We ran AM05 on TaVNb2N4 in Pmm2 (2 + 2 superlattice) and found that its volume is 10 Å³ per atom. We ran DFT (LDA) on GeC in P-6m2, hexagonal and found that its volume is 15 Å³ per atom. When AgAlSeS in P-4, tetragonal (m/n superlattice, m = 2, n = 2) is calculated with DFT (PBEsol), the volume is 22 Å³ per atom. When ordered GaP0.5As0.25Sb0.25 in Cm, monoclinic is calculated with GFN1-xTB (tight binding), the volume is 24 Å³ per atom.